Relaxed structures from a DFT study of these cases:
- a 2-atom Mg cluster on TiN(111), with a full layer of F in the places of the next N
- a single Mg adatom on TiN(111), with a full layer of F in the places of the next N
- a 3-atom Mg cluster on TiN(111), with a full layer of F in the places of the next N
- a 4-atom Mg cluster on TiN(111), with a full layer of F in the places of the next N

They can include metastable forms and reference structures, such as a clean host or a free molecule. Learned potentials proposed many of the starting structures, and made any amorphous part.

A slab (F12Mg2N36O12Ti48), relaxed in PBEsol with the first 48 atoms held:
110
Lattice="10.3475 0 0 -5.1737 8.9612 0 0 0 27.9" pbc="T T F"
O 1.725 0 2
O 6.898 0 2
O -0.862 1.494 2
O 4.311 1.494 2
O 1.725 2.987 2
O 6.898 2.987 2
O -0.862 4.481 2
O 4.311 4.481 2
O -3.449 5.974 2
O 1.725 5.974 2
O -0.862 7.468 2
O 4.311 7.468 2
Ti 3.449 0 2.95
Ti 8.623 0 2.95
Ti 0.862 1.494 2.95
Ti 6.036 1.494 2.95
Ti -1.725 2.987 2.95
Ti 3.449 2.987 2.95
Ti 0.862 4.481 2.95
Ti 6.036 4.481 2.95
Ti -1.725 5.974 2.95
Ti 3.449 5.974 2.95
Ti -4.312 7.468 2.95
Ti 0.862 7.468 2.95
N 0 0 4.17
N 5.174 0 4.17
N 2.587 1.494 4.17
N 7.761 1.494 4.17
N 0 2.987 4.17
N 5.174 2.987 4.17
N -2.587 4.481 4.17
N 2.587 4.481 4.17
N 0 5.974 4.17
N 5.174 5.974 4.17
N -2.587 7.468 4.17
N 2.587 7.468 4.17
Ti 1.725 0 5.389
Ti 6.898 0 5.389
Ti -0.862 1.494 5.389
Ti 4.311 1.494 5.389
Ti 1.725 2.987 5.389
Ti 6.898 2.987 5.389
Ti -0.862 4.481 5.389
Ti 4.311 4.481 5.389
Ti -3.449 5.974 5.389
Ti 1.725 5.974 5.389
Ti -0.862 7.468 5.389
Ti 4.311 7.468 5.389
N 3.447 0.001 6.613
N 0.864 1.492 6.613
N 6.038 1.492 6.618
N 3.45 2.988 6.612
N 8.622 2.985 6.614
N 0.86 4.481 6.618
N 6.04 4.482 6.611
N -1.727 5.973 6.614
N 3.448 5.979 6.612
N -4.311 7.468 6.619
N 0.862 7.466 6.613
N 3.45 8.959 6.614
Ti 10.344 0.004 7.849
Ti 2.589 1.496 7.847
Ti 7.772 1.486 7.847
Ti 0.001 2.978 7.846
Ti 5.178 2.991 7.84
Ti -2.582 4.479 7.847
Ti 2.589 4.487 7.841
Ti -0.012 5.979 7.845
Ti 5.169 5.965 7.844
Ti -2.583 7.466 7.849
Ti 2.583 7.472 7.846
Ti -0.008 8.957 7.844
N 9.477 1.498 9.012
N 4.321 4.496 9.002
N -0.852 7.459 9.009
N 1.736 0.022 9.09
N 4.303 1.498 9.075
N 1.733 2.981 9.076
N 6.902 2.981 9.078
N -0.879 4.475 9.072
N -3.442 5.968 9.07
N 1.718 5.976 9.075
N 4.303 7.473 9.07
N 1.728 8.945 9.073
Ti 8.644 0.043 10.142
Ti 0.794 1.498 10.129
Ti 6.044 1.468 10.122
Ti 3.482 3.043 10.066
Ti 8.606 2.955 10.127
Ti 0.837 4.476 10.12
Ti 6.012 4.507 10.125
Ti -1.701 6.013 10.141
Ti 3.483 5.966 10.124
Ti 0.844 7.437 10.126
Ti -4.311 7.467 10.132
Ti -1.685 8.901 10.124
F 0.013 0.004 11.43
F 7.728 1.504 11.448
F 7.765 4.469 11.378
F 0.025 5.95 11.449
F 5.174 5.974 11.427
F -2.588 7.482 11.432
F 2.574 7.467 11.377
F 2.641 1.519 11.486
F 5.125 2.915 11.576
F 2.549 4.446 11.568
F 4.992 0.299 11.755
F 0.368 3.007 11.755
Mg 4.24 1.692 12.976
Mg 1.868 3.211 13.073

A slab (F12Mg2N36O12Ti48, net moment 0.8 μB), relaxed in RPBE with the first 48 atoms held:
110
Lattice="10.3475 0 0 -5.1737 8.9612 0 0 0 27.9" pbc="T T F"
O 1.725 0 2
O 6.898 0 2
O -0.862 1.494 2
O 4.311 1.494 2
O 1.725 2.987 2
O 6.898 2.987 2
O -0.862 4.481 2
O 4.311 4.481 2
O -3.449 5.974 2
O 1.725 5.974 2
O -0.862 7.468 2
O 4.311 7.468 2
Ti 3.449 0 2.95
Ti 8.623 0 2.95
Ti 0.862 1.494 2.95
Ti 6.036 1.494 2.95
Ti -1.725 2.987 2.95
Ti 3.449 2.987 2.95
Ti 0.862 4.481 2.95
Ti 6.036 4.481 2.95
Ti -1.725 5.974 2.95
Ti 3.449 5.974 2.95
Ti -4.312 7.468 2.95
Ti 0.862 7.468 2.95
N 0 0 4.17
N 5.174 0 4.17
N 2.587 1.494 4.17
N 7.761 1.494 4.17
N 0 2.987 4.17
N 5.174 2.987 4.17
N -2.587 4.481 4.17
N 2.587 4.481 4.17
N 0 5.974 4.17
N 5.174 5.974 4.17
N -2.587 7.468 4.17
N 2.587 7.468 4.17
Ti 1.725 0 5.389
Ti 6.898 0 5.389
Ti -0.862 1.494 5.389
Ti 4.311 1.494 5.389
Ti 1.725 2.987 5.389
Ti 6.898 2.987 5.389
Ti -0.862 4.481 5.389
Ti 4.311 4.481 5.389
Ti -3.449 5.974 5.389
Ti 1.725 5.974 5.389
Ti -0.862 7.468 5.389
Ti 4.311 7.468 5.389
N 3.45 0.001 6.668
N 8.626 0.002 6.659
N 0.86 1.489 6.659
N 6.033 1.499 6.659
N -1.724 2.989 6.668
N 3.451 2.986 6.66
N 0.861 4.481 6.66
N 6.035 4.478 6.658
N -1.719 5.974 6.659
N 3.449 5.973 6.669
N -4.311 7.472 6.66
N 0.861 7.466 6.658
Ti 5.185 0.004 7.918
Ti 2.577 1.499 7.922
Ti 7.754 1.491 7.917
Ti 0.009 2.982 7.922
Ti 5.17 2.993 7.925
Ti -2.59 4.492 7.918
Ti 2.581 4.47 7.92
Ti 0.007 5.973 7.925
Ti 5.184 5.977 7.917
Ti -2.586 7.461 7.917
Ti 2.584 7.478 7.917
Ti 5.172 8.958 7.93
N 6.89 -0.001 9.083
N 1.726 2.989 9.091
N -3.446 5.967 9.083
N 4.318 1.506 9.19
N 9.491 1.475 9.197
N 6.881 2.997 9.185
N -0.855 4.493 9.19
N 4.316 4.473 9.188
N 1.716 5.975 9.188
N -0.846 7.458 9.185
N 4.319 7.481 9.199
N -3.468 8.956 9.197
Ti 3.451 0 10.274
Ti 8.531 0.012 10.258
Ti 6.075 1.435 10.281
Ti 0.909 1.575 10.28
Ti -1.726 2.988 10.274
Ti 3.381 2.986 10.282
Ti 0.895 4.421 10.282
Ti 6.079 4.524 10.279
Ti -1.795 5.978 10.281
Ti 3.443 5.963 10.255
Ti -4.256 7.394 10.259
Ti 0.878 7.527 10.279
F 5.176 3.004 11.527
F 0.014 5.985 11.527
F 2.587 1.476 11.628
F 7.781 1.496 11.636
F -0.015 2.978 11.628
F 2.613 4.525 11.634
F 7.765 4.467 11.628
F -2.593 7.487 11.634
F -0.014 8.959 11.629
F 5.114 8.859 11.716
F 5.102 6.132 11.842
F 2.755 7.484 11.837
Mg 4.351 7.546 13.169
Mg 4.429 7.768 16.167

A slab (F12Mg2N36O12Ti48, net moment 0.8 μB), relaxed in PBEsol with the first 48 atoms held:
110
Lattice="10.3475 0 0 -5.1737 8.9612 0 0 0 27.9" pbc="T T F"
O 1.725 0 2
O 6.898 0 2
O -0.862 1.494 2
O 4.311 1.494 2
O 1.725 2.987 2
O 6.898 2.987 2
O -0.862 4.481 2
O 4.311 4.481 2
O -3.449 5.974 2
O 1.725 5.974 2
O -0.862 7.468 2
O 4.311 7.468 2
Ti 3.449 0 2.95
Ti 8.623 0 2.95
Ti 0.862 1.494 2.95
Ti 6.036 1.494 2.95
Ti -1.725 2.987 2.95
Ti 3.449 2.987 2.95
Ti 0.862 4.481 2.95
Ti 6.036 4.481 2.95
Ti -1.725 5.974 2.95
Ti 3.449 5.974 2.95
Ti -4.312 7.468 2.95
Ti 0.862 7.468 2.95
N 0 0 4.17
N 5.174 0 4.17
N 2.587 1.494 4.17
N 7.761 1.494 4.17
N 0 2.987 4.17
N 5.174 2.987 4.17
N -2.587 4.481 4.17
N 2.587 4.481 4.17
N 0 5.974 4.17
N 5.174 5.974 4.17
N -2.587 7.468 4.17
N 2.587 7.468 4.17
Ti 1.725 0 5.389
Ti 6.898 0 5.389
Ti -0.862 1.494 5.389
Ti 4.311 1.494 5.389
Ti 1.725 2.987 5.389
Ti 6.898 2.987 5.389
Ti -0.862 4.481 5.389
Ti 4.311 4.481 5.389
Ti -3.449 5.974 5.389
Ti 1.725 5.974 5.389
Ti -0.862 7.468 5.389
Ti 4.311 7.468 5.389
N 3.452 0.001 6.615
N 8.622 0.002 6.613
N 0.862 1.493 6.612
N 6.034 1.496 6.614
N -1.725 2.99 6.615
N 3.448 2.985 6.614
N 0.861 4.479 6.614
N 6.036 4.481 6.612
N -1.722 5.974 6.614
N 3.448 5.973 6.615
N -4.31 7.468 6.613
N 0.862 7.468 6.612
Ti 5.181 0.001 7.85
Ti 7.757 1.498 7.849
Ti 5.17 2.993 7.849
Ti -2.59 4.488 7.85
Ti 2.583 4.473 7.849
Ti 0.007 5.974 7.849
Ti 5.176 5.975 7.846
Ti -2.581 7.467 7.849
Ti 2.587 7.47 7.847
Ti 5.173 8.96 7.846
Ti 2.583 1.49 7.85
Ti -0.002 2.982 7.851
N 1.722 2.983 9.049
N 1.721 0.004 9.054
N -0.858 1.492 9.053
N 4.311 1.494 9.064
N 6.895 2.993 9.051
N -0.862 4.481 9.064
N 4.316 4.481 9.051
N 1.723 5.978 9.052
N 6.896 5.97 9.05
N -0.856 7.467 9.05
N 4.312 7.468 9.072
N 1.722 8.957 9.05
Ti 8.604 0.028 10.096
Ti 0.877 1.521 10.124
Ti 6.043 1.492 10.129
Ti 3.444 2.994 10.13
Ti 8.62 2.982 10.129
Ti 0.87 4.479 10.13
Ti 6.05 4.458 10.124
Ti 3.434 5.946 10.097
Ti -1.729 5.98 10.13
Ti -4.279 7.464 10.097
Ti 0.835 7.469 10.124
Ti -1.727 8.955 10.129
F 2.582 1.491 11.4
F 7.77 1.477 11.414
F 0 2.982 11.401
F 5.175 2.993 11.399
F 2.597 4.499 11.415
F 7.755 4.483 11.4
F 0.005 5.978 11.399
F -2.607 7.468 11.415
F 0.005 8.958 11.401
F 5.093 6.117 11.58
F 2.748 7.47 11.579
F 5.095 8.826 11.575
Mg 4.313 7.475 12.908
Mg 4.222 7.52 15.884

A slab (F12Mg3N36O12Ti48, net moment 0.3 μB), relaxed in r2SCAN+rVV10 with the first 48 atoms held:
111
Lattice="10.3475 0 0 -5.1737 8.9612 0 0 0 27.9" pbc="T T F"
O 1.725 0 2
O 6.898 0 2
O -0.862 1.494 2
O 4.311 1.494 2
O 1.725 2.987 2
O 6.898 2.987 2
O -0.862 4.481 2
O 4.311 4.481 2
O -3.449 5.974 2
O 1.725 5.974 2
O -0.862 7.468 2
O 4.311 7.468 2
Ti 3.449 0 2.95
Ti 8.623 0 2.95
Ti 0.862 1.494 2.95
Ti 6.036 1.494 2.95
Ti -1.725 2.987 2.95
Ti 3.449 2.987 2.95
Ti 0.862 4.481 2.95
Ti 6.036 4.481 2.95
Ti -1.725 5.974 2.95
Ti 3.449 5.974 2.95
Ti -4.312 7.468 2.95
Ti 0.862 7.468 2.95
N 0 0 4.17
N 5.174 0 4.17
N 2.587 1.494 4.17
N 7.761 1.494 4.17
N 0 2.987 4.17
N 5.174 2.987 4.17
N -2.587 4.481 4.17
N 2.587 4.481 4.17
N 0 5.974 4.17
N 5.174 5.974 4.17
N -2.587 7.468 4.17
N 2.587 7.468 4.17
Ti 1.725 0 5.389
Ti 6.898 0 5.389
Ti -0.862 1.494 5.389
Ti 4.311 1.494 5.389
Ti 1.725 2.987 5.389
Ti 6.898 2.987 5.389
Ti -0.862 4.481 5.389
Ti 4.311 4.481 5.389
Ti -3.449 5.974 5.389
Ti 1.725 5.974 5.389
Ti -0.862 7.468 5.389
Ti 4.311 7.468 5.389
N 3.449 0 6.627
N 8.623 0.006 6.622
N 0.865 1.494 6.634
N 6.041 1.494 6.625
N 3.448 2.992 6.624
N 8.618 2.982 6.624
N 0.867 4.482 6.623
N 6.036 4.479 6.635
N -1.727 5.977 6.623
N 3.45 5.969 6.623
N -4.307 7.469 6.624
N 0.862 7.47 6.635
Ti 5.173 0.009 7.873
Ti 2.594 1.503 7.876
Ti 7.758 1.488 7.878
Ti -0.008 2.995 7.855
Ti 5.17 2.978 7.866
Ti -2.58 4.48 7.868
Ti 2.586 4.481 7.87
Ti -0.005 5.972 7.866
Ti 5.181 5.976 7.87
Ti -2.586 7.468 7.859
Ti 2.598 7.468 7.852
Ti -5.173 8.96 7.866
N 4.304 1.489 8.995
N -0.875 4.49 8.983
N 4.323 7.47 8.971
N 6.907 0.031 9.118
N 9.459 1.471 9.129
N 1.743 3 9.115
N 6.914 2.97 9.131
N 4.286 4.497 9.13
N 1.727 5.948 9.116
N -3.439 5.993 9.114
N -0.865 7.467 9.124
N -3.439 8.945 9.12
Ti 0.768 4.448 10.136
Ti 3.494 0.065 10.186
Ti 0.867 1.493 10.164
Ti 5.922 1.502 10.184
Ti 3.512 2.908 10.186
Ti -1.667 3.066 10.168
Ti 6.036 4.485 10.176
Ti -1.708 5.907 10.175
Ti 3.491 6.086 10.179
Ti 0.894 7.487 10.158
Ti 5.942 7.463 10.192
Ti 3.49 8.857 10.174
F -2.584 7.461 11.365
F -0.013 0.047 11.502
F 7.769 1.439 11.53
F 2.551 1.507 11.485
F 5.193 3.008 11.503
F 7.756 4.462 11.496
F 2.529 4.569 11.486
F 5.171 5.938 11.492
F 0.039 8.924 11.495
F 0.028 2.988 11.619
F 0.101 5.986 11.566
F 2.427 7.188 11.762
Mg 1.634 5.752 12.993
Mg 8.184 1.301 13.535
Mg -0.003 3.394 13.727

A slab (F12Mg3N36O12Ti48, net moment 0.3 μB), relaxed in r2SCAN+rVV10 with the first 48 atoms held:
111
Lattice="10.3475 0 0 -5.1737 8.9612 0 0 0 27.9" pbc="T T F"
O 1.725 0 2
O 6.898 0 2
O -0.862 1.494 2
O 4.311 1.494 2
O 1.725 2.987 2
O 6.898 2.987 2
O -0.862 4.481 2
O 4.311 4.481 2
O -3.449 5.974 2
O 1.725 5.974 2
O -0.862 7.468 2
O 4.311 7.468 2
Ti 3.449 0 2.95
Ti 8.623 0 2.95
Ti 0.862 1.494 2.95
Ti 6.036 1.494 2.95
Ti -1.725 2.987 2.95
Ti 3.449 2.987 2.95
Ti 0.862 4.481 2.95
Ti 6.036 4.481 2.95
Ti -1.725 5.974 2.95
Ti 3.449 5.974 2.95
Ti -4.312 7.468 2.95
Ti 0.862 7.468 2.95
N 0 0 4.17
N 5.174 0 4.17
N 2.587 1.494 4.17
N 7.761 1.494 4.17
N 0 2.987 4.17
N 5.174 2.987 4.17
N -2.587 4.481 4.17
N 2.587 4.481 4.17
N 0 5.974 4.17
N 5.174 5.974 4.17
N -2.587 7.468 4.17
N 2.587 7.468 4.17
Ti 1.725 0 5.389
Ti 6.898 0 5.389
Ti -0.862 1.494 5.389
Ti 4.311 1.494 5.389
Ti 1.725 2.987 5.389
Ti 6.898 2.987 5.389
Ti -0.862 4.481 5.389
Ti 4.311 4.481 5.389
Ti -3.449 5.974 5.389
Ti 1.725 5.974 5.389
Ti -0.862 7.468 5.389
Ti 4.311 7.468 5.389
N 3.449 0.002 6.628
N 0.867 1.494 6.625
N 6.035 1.494 6.636
N -1.724 2.995 6.623
N 3.447 2.985 6.624
N 0.863 4.484 6.636
N 6.04 4.481 6.624
N -1.727 5.972 6.625
N 3.444 5.979 6.624
N -4.309 7.469 6.636
N 0.867 7.47 6.625
N 3.45 8.957 6.621
Ti 7.775 1.498 7.848
Ti -0.001 0.007 7.869
Ti 2.588 1.492 7.862
Ti 0.004 2.985 7.869
Ti 5.167 2.994 7.869
Ti -2.588 4.483 7.872
Ti 2.595 4.48 7.871
Ti -0.007 5.989 7.862
Ti 5.164 5.968 7.854
Ti -2.577 7.465 7.88
Ti 2.587 7.473 7.876
Ti -0.003 8.953 7.877
N -0.853 1.487 8.98
N 4.296 4.479 8.99
N -0.862 7.474 9.008
N 1.732 0.015 9.124
N 4.308 1.494 9.124
N 1.737 2.97 9.116
N 6.901 3.015 9.115
N -0.886 4.466 9.126
N -3.436 5.963 9.118
N 1.741 5.987 9.118
N 4.288 7.491 9.121
N 1.732 8.941 9.105
Ti 5.934 4.507 10.145
Ti 8.637 0.084 10.176
Ti 0.78 1.509 10.183
Ti 6.065 1.482 10.162
Ti 8.663 2.876 10.174
Ti 3.476 3.056 10.182
Ti 0.861 4.485 10.175
Ti 3.499 5.914 10.181
Ti -1.659 6.05 10.182
Ti -4.308 7.461 10.16
Ti 0.777 7.455 10.192
Ti -1.68 8.9 10.187
F 2.583 1.498 11.377
F 2.609 7.493 11.388
F 5.206 0.044 11.484
F -0.003 3.013 11.491
F 7.72 4.397 11.47
F 2.576 4.494 11.484
F 0.011 5.947 11.493
F -2.629 7.454 11.492
F 5.301 2.984 11.59
F 5.216 5.986 11.631
F 5.14 8.942 11.642
F 7.613 1.758 11.755
Mg 6.878 3.209 13.014
Mg 4.688 8.68 13.643
Mg 5.63 5.803 13.738

A slab (F12Mg3N36O12Ti48), relaxed in r2SCAN+rVV10 with the first 48 atoms held:
111
Lattice="10.3475 0 0 -5.1737 8.9612 0 0 0 27.9" pbc="T T F"
O 1.725 0 2
O 6.898 0 2
O -0.862 1.494 2
O 4.311 1.494 2
O 1.725 2.987 2
O 6.898 2.987 2
O -0.862 4.481 2
O 4.311 4.481 2
O -3.449 5.974 2
O 1.725 5.974 2
O -0.862 7.468 2
O 4.311 7.468 2
Ti 3.449 0 2.95
Ti 8.623 0 2.95
Ti 0.862 1.494 2.95
Ti 6.036 1.494 2.95
Ti -1.725 2.987 2.95
Ti 3.449 2.987 2.95
Ti 0.862 4.481 2.95
Ti 6.036 4.481 2.95
Ti -1.725 5.974 2.95
Ti 3.449 5.974 2.95
Ti -4.312 7.468 2.95
Ti 0.862 7.468 2.95
N 0 0 4.17
N 5.174 0 4.17
N 2.587 1.494 4.17
N 7.761 1.494 4.17
N 0 2.987 4.17
N 5.174 2.987 4.17
N -2.587 4.481 4.17
N 2.587 4.481 4.17
N 0 5.974 4.17
N 5.174 5.974 4.17
N -2.587 7.468 4.17
N 2.587 7.468 4.17
Ti 1.725 0 5.389
Ti 6.898 0 5.389
Ti -0.862 1.494 5.389
Ti 4.311 1.494 5.389
Ti 1.725 2.987 5.389
Ti 6.898 2.987 5.389
Ti -0.862 4.481 5.389
Ti 4.311 4.481 5.389
Ti -3.449 5.974 5.389
Ti 1.725 5.974 5.389
Ti -0.862 7.468 5.389
Ti 4.311 7.468 5.389
N 3.448 0.003 6.625
N 0.871 1.494 6.623
N 6.036 1.496 6.637
N -1.728 2.992 6.624
N 3.448 2.985 6.626
N 0.865 4.481 6.635
N 6.037 4.478 6.628
N -1.725 5.967 6.623
N 3.446 5.976 6.628
N 0.867 7.466 6.626
N 6.035 7.465 6.634
N 3.448 8.958 6.623
Ti 0.002 0.005 7.863
Ti 2.596 1.494 7.873
Ti 7.768 1.491 7.864
Ti -0.002 2.979 7.854
Ti 5.165 2.989 7.872
Ti 2.596 4.476 7.879
Ti 7.754 4.483 7.874
Ti 0 5.969 7.865
Ti 5.167 5.967 7.871
Ti -2.578 7.459 7.853
Ti 2.587 7.472 7.866
Ti 0.005 8.956 7.866
N -0.866 1.508 8.971
N 4.317 4.48 9.002
N -0.868 7.456 8.966
N 1.748 0.013 9.123
N 4.279 1.482 9.139
N 1.743 2.975 9.119
N 6.9 2.987 9.129
N -0.887 4.493 9.12
N 6.911 5.942 9.108
N 1.726 6.006 9.137
N 4.305 7.468 9.125
N 1.741 8.941 9.123
Ti 8.679 0.083 10.136
Ti 0.767 1.527 10.139
Ti -4.287 7.434 10.148
Ti 6.017 1.48 10.166
Ti -1.667 2.933 10.182
Ti 3.505 3.08 10.195
Ti 0.858 4.475 10.176
Ti 5.954 4.476 10.195
Ti 3.5 5.888 10.185
Ti -1.684 6.056 10.204
Ti 0.735 7.482 10.187
Ti -1.681 8.854 10.186
F -2.58 4.486 11.375
F 5.194 2.932 11.505
F 0.018 2.988 11.5
F 2.565 4.483 11.494
F 0.026 5.951 11.501
F 5.191 6.027 11.5
F 2.548 7.581 11.507
F 0.104 0.008 11.554
F 2.508 1.359 11.569
F 7.712 1.382 11.614
F -2.718 7.694 11.738
F 5.465 0.002 11.786
Mg 1.669 0.117 12.998
Mg 1.928 8.904 12.987
Mg 9.564 0.007 14.539

A slab (F12Mg3N36O12Ti48), relaxed in r2SCAN+rVV10 with the first 48 atoms held:
111
Lattice="10.3475 0 0 -5.1737 8.9612 0 0 0 27.9" pbc="T T F"
O 1.725 0 2
O 6.898 0 2
O -0.862 1.494 2
O 4.311 1.494 2
O 1.725 2.987 2
O 6.898 2.987 2
O -0.862 4.481 2
O 4.311 4.481 2
O -3.449 5.974 2
O 1.725 5.974 2
O -0.862 7.468 2
O 4.311 7.468 2
Ti 3.449 0 2.95
Ti 8.623 0 2.95
Ti 0.862 1.494 2.95
Ti 6.036 1.494 2.95
Ti -1.725 2.987 2.95
Ti 3.449 2.987 2.95
Ti 0.862 4.481 2.95
Ti 6.036 4.481 2.95
Ti -1.725 5.974 2.95
Ti 3.449 5.974 2.95
Ti -4.312 7.468 2.95
Ti 0.862 7.468 2.95
N 0 0 4.17
N 5.174 0 4.17
N 2.587 1.494 4.17
N 7.761 1.494 4.17
N 0 2.987 4.17
N 5.174 2.987 4.17
N -2.587 4.481 4.17
N 2.587 4.481 4.17
N 0 5.974 4.17
N 5.174 5.974 4.17
N -2.587 7.468 4.17
N 2.587 7.468 4.17
Ti 1.725 0 5.389
Ti 6.898 0 5.389
Ti -0.862 1.494 5.389
Ti 4.311 1.494 5.389
Ti 1.725 2.987 5.389
Ti 6.898 2.987 5.389
Ti -0.862 4.481 5.389
Ti 4.311 4.481 5.389
Ti -3.449 5.974 5.389
Ti 1.725 5.974 5.389
Ti -0.862 7.468 5.389
Ti 4.311 7.468 5.389
N 3.451 0.001 6.63
N 0.862 1.496 6.63
N 6.037 1.492 6.636
N -1.722 2.99 6.626
N 3.448 2.985 6.624
N 0.86 4.481 6.635
N 6.043 4.475 6.622
N -1.728 5.971 6.622
N 3.441 5.978 6.622
N -4.309 7.471 6.629
N 0.863 7.471 6.626
N 3.448 8.957 6.622
Ti 5.167 5.963 7.835
Ti -0.001 0.005 7.873
Ti 5.168 0.008 7.882
Ti 2.59 1.499 7.852
Ti 7.774 1.494 7.851
Ti 0.009 2.986 7.882
Ti 5.17 2.986 7.874
Ti -2.577 4.474 7.877
Ti 2.588 4.477 7.874
Ti -0.007 5.986 7.851
Ti -2.582 7.47 7.873
Ti 2.576 7.473 7.877
N -0.858 1.488 8.997
N 4.299 4.459 8.994
N -0.87 7.468 8.997
N 1.74 0.027 9.127
N 4.331 1.489 9.131
N 1.711 3.002 9.131
N 6.898 3.006 9.12
N -0.904 4.447 9.124
N -3.407 5.98 9.089
N 1.741 5.983 9.12
N 4.295 7.507 9.089
N 1.716 8.908 9.124
Ti 5.961 4.551 10.115
Ti 3.547 5.944 10.115
Ti 8.648 0.078 10.189
Ti 0.777 1.508 10.197
Ti 6.109 1.464 10.192
Ti 8.632 2.852 10.218
Ti 3.461 3.007 10.151
Ti 0.801 4.528 10.191
Ti -1.67 6.035 10.189
Ti 0.741 7.409 10.217
Ti 6.03 7.457 10.161
Ti -1.67 8.894 10.196
F 2.593 1.505 11.39
F 5.228 0.03 11.511
F -0.001 3.049 11.511
F 5.227 3.043 11.527
F 7.686 4.47 11.51
F 2.608 4.556 11.527
F 5.179 5.985 11.503
F -2.617 7.442 11.472
F 2.614 7.397 11.51
F 5.166 8.922 11.472
F 7.528 1.915 11.878
F 0.479 5.983 11.876
Mg 6.706 3.36 13.009
Mg 2.141 5.994 13.009
Mg 4.594 4.972 14.26

A slab (F12Mg3N36O12Ti48, net moment 0.1 μB), relaxed in RPBE with the first 48 atoms held:
111
Lattice="10.3475 0 0 -5.1737 8.9612 0 0 0 27.9" pbc="T T F"
O 1.725 0 2
O 6.898 0 2
O -0.862 1.494 2
O 4.311 1.494 2
O 1.725 2.987 2
O 6.898 2.987 2
O -0.862 4.481 2
O 4.311 4.481 2
O -3.449 5.974 2
O 1.725 5.974 2
O -0.862 7.468 2
O 4.311 7.468 2
Ti 3.449 0 2.95
Ti 8.623 0 2.95
Ti 0.862 1.494 2.95
Ti 6.036 1.494 2.95
Ti -1.725 2.987 2.95
Ti 3.449 2.987 2.95
Ti 0.862 4.481 2.95
Ti 6.036 4.481 2.95
Ti -1.725 5.974 2.95
Ti 3.449 5.974 2.95
Ti -4.312 7.468 2.95
Ti 0.862 7.468 2.95
N 0 0 4.17
N 5.174 0 4.17
N 2.587 1.494 4.17
N 7.761 1.494 4.17
N 0 2.987 4.17
N 5.174 2.987 4.17
N -2.587 4.481 4.17
N 2.587 4.481 4.17
N 0 5.974 4.17
N 5.174 5.974 4.17
N -2.587 7.468 4.17
N 2.587 7.468 4.17
Ti 1.725 0 5.389
Ti 6.898 0 5.389
Ti -0.862 1.494 5.389
Ti 4.311 1.494 5.389
Ti 1.725 2.987 5.389
Ti 6.898 2.987 5.389
Ti -0.862 4.481 5.389
Ti 4.311 4.481 5.389
Ti -3.449 5.974 5.389
Ti 1.725 5.974 5.389
Ti -0.862 7.468 5.389
Ti 4.311 7.468 5.389
N 3.449 0.002 6.661
N 0.867 1.494 6.66
N 6.035 1.493 6.669
N -1.725 2.993 6.66
N 3.447 2.984 6.659
N 0.862 4.482 6.668
N 6.038 4.482 6.66
N -1.726 5.971 6.659
N 3.445 5.978 6.658
N -4.31 7.469 6.668
N 0.865 7.467 6.659
N 3.448 8.959 6.657
Ti -0.003 0.01 7.915
Ti 2.59 1.49 7.923
Ti 7.771 1.499 7.91
Ti 0 2.983 7.92
Ti 5.169 2.992 7.918
Ti 2.597 4.479 7.915
Ti 7.758 4.481 7.93
Ti -0.007 5.983 7.914
Ti 5.162 5.972 7.909
Ti -2.578 7.464 7.922
Ti 2.585 7.472 7.932
Ti -0.003 8.951 7.919
N 9.488 1.486 9.075
N 4.301 4.48 9.075
N -0.861 7.473 9.084
N 1.73 0.01 9.199
N 4.311 1.496 9.199
N 1.73 2.97 9.19
N 6.899 3.007 9.198
N -0.885 4.465 9.204
N -3.443 5.965 9.195
N 1.738 5.986 9.193
N 4.296 7.482 9.191
N 1.738 8.949 9.188
Ti 5.944 4.498 10.247
Ti 8.658 0.046 10.274
Ti 0.784 1.503 10.286
Ti 6.049 1.478 10.266
Ti 8.662 2.891 10.282
Ti 3.464 3.054 10.278
Ti 0.862 4.487 10.274
Ti 3.485 5.913 10.281
Ti -1.664 6.051 10.277
Ti -4.303 7.463 10.263
Ti 0.785 7.464 10.286
Ti -1.681 8.905 10.281
F 2.584 1.497 11.539
F 5.202 0.039 11.646
F 0.001 3.007 11.65
F 7.723 4.427 11.648
F 2.579 4.489 11.644
F 0.004 5.958 11.643
F -2.623 7.458 11.65
F 2.607 7.496 11.554
F 5.28 2.993 11.773
F 5.212 5.977 11.802
F 10.296 0.009 11.856
F 7.649 1.76 11.988
Mg 6.853 3.203 13.225
Mg 4.853 8.646 13.92
Mg 5.672 5.754 14.029
